1. non-crystalline InGaZnO4, O atom (neighbours Ga at 1.85 Å (which has 4 O), Ga at 1.86 Å (3 O), Zn at 1.98 Å (4 O); 2.42 Å from the defect) at an O vacancy (charge +1; the missing O was bonded to 2 Ga and 2 Zn; nearest metals Ga at 1.6 Å, Zn at 1.9 Å, Zn at 2.4 Å, Ga at 2.4 Å and Zn at 3.5 Å): r2SCAN (remark: not checked against measurements; a learned potential made the glass; this form is never the stable one in HSE06) isotropic ¹⁷O hyperfine coupling -41.1 MHz, principal ¹⁷O hyperfine value (smallest in size) -30.1 MHz, principal ¹⁷O hyperfine value (middle in size) -30.7 MHz, principal ¹⁷O hyperfine value (largest in size) -62.5 MHz